crystal; case; method; remark; result
amorphous Ga-Zn-O with Ga:Zn = 2:1; O atom (bonded to 2 Ga and 2 Zn at 1.87 to 2.15 Å), defect-free, quenched sample 1; LAK on r2SCAN geometries; "such values missed their lab check; a learned potential made the glass"; ¹⁷O QCC (C_Q) 1.97 MHz
bixbyite indium sesquioxide; vanadium on the In site, C2-symmetric In site, charge +2, no free-carrier scattering, 1e20 defects/cm³; HSE06 (partly with r2SCAN force constants) + T-matrix and Boltzmann transport; "the same calculation in r2SCAN missed its lab check on dopants that give free carriers; the defect's scattering is probably a little low"; "κ_lat at 300 K with boundary scattering (L = 20 nm) 3.21 W/mK; κ_lat at 300 K with boundary scattering (L = 100 nm) 5.02 W/mK; κ_lat at 300 K with boundary scattering (L = 1000 nm) 8.25 W/mK"
4H-carborundum; Ta at an interstitial site, 4H polytype, charge 0, spin 1/2, about C3v symmetry, nucleus: C with 4 Si at 1.87 to 1.89 Å, 5.03 Å from the atom with the most spin, mean of 3 alike; HSE06; -; "principal ¹³C hyperfine coupling constant of smallest magnitude 11.0 MHz; ¹³C hyperfine tensor eigenvalue with the second-largest absolute value 11.1 MHz; ¹³C hyperfine tensor eigenvalue with the largest absolute value 12.7 MHz; core polarisation term of the ¹³C isotropic HFCC -0.23 MHz"
rock salt magnesia; Sn on the Mg site, charge +2, no free-carrier scattering, 1e20 defects/cm³; HSE06 (partly with r2SCAN force constants) + T-matrix and Boltzmann transport; "the same calculation in r2SCAN missed its lab check on dopants that give free carriers; the defect's scattering is probably a little low"; "avg. phonon-defect scattering rate (ΔIFC only, f = 2 THz) 0.13 ns⁻¹; avg. phonon-defect scattering rate (ΔIFC only, f = 3 THz) 0.71 ns⁻¹; avg. phonon-defect scattering rate (ΔIFC only, f = 4 THz) 1.9 ns⁻¹; avg. phonon-defect scattering rate (ΔIFC only, f = 6 THz) 9.4 ns⁻¹; avg. phonon-defect scattering rate (ΔIFC only, f = 8 THz) 67 ns⁻¹; avg. phonon-defect scattering rate (ΔIFC only, f = 12 THz) 190 ns⁻¹"